MACE-MPA-0 (machine-learned potential) run on SnSi4Ge5 (space group Cm), Al substituting for Si (site 3 of 4), 1 in 12 finished: substitution energy E_sub = 0.03 eV
GGA-PBE run on SiC7 (space group P-42m), neutral H interstitial, under +0.8% of biaxial strain in the (001) plane, 32-atom cell finished: maximum change in position of a host atom = 0.427 angstrom
PW91 run on MoP (space group P-6m2), (11-20) surface, 9.6 Å film finished: electronic DOS in a window of about ±0.2 eV centered on the Fermi energy = 0.895 states/eV per atom
GGA-PBEsol run on LaIr3B2 (space group P6/mmm) finished: electronic DOS in a window of about ±0.4 eV centered on the Fermi energy = 0.384 states/eV per atom